According to PET-OMat-S (machine-learned potential), monoclinic Cs2AlGaS4 (C2, #5) (+2.4% (001) biaxial strain) has a strain energy of 2.400 meV/atom and an average of the two in-plane principal stresses (tension taken as positive) of 0.460 GPa.